Calculated properties

We ran RPBE//rev-vdW-DF2 on the elementary step CCNH2* + * → CNH2* + C* on Co(0001) (remark: not checked against measurements) and found that its energy change of the surface reaction, each species adsorbed on its own is 0.30 eV.